Simulation summary

Calculations on the gas-phase dissociation SnCl(OMe) → SnCl + OCH3 with r2SCAN-D4//ωB97X-D3(BJ) (remark: not checked against measurements) yield a bond cleavage energy at 0 K of 3.30 eV.

Calculations on the gas-phase dissociation ZnEt(OEt) → ZnEt + OEt with PBE0-D3(BJ)//ωB97X-D3(BJ) (remark: not checked against measurements; a structure keeps a stray imaginary mode) yield a bond cleavage energy at 0 K of 3.44 eV.

Calculations on gas-phase AlFI fragmenting into AlI and atomic fluorine with CCSD(T)//ωB97X-D3(BJ) (remark: not checked against measurements) yield a bond cleavage energy at 0 K of 4.71 eV.

Calculations on the gas-phase dissociation W(vinyl)F5 → W(vinyl)F4 + F with B2GP-PLYP-D3(BJ)//ωB97X-D3(BJ) (remark: not checked against measurements) yield a bond cleavage energy at 0 K of 4.17 eV.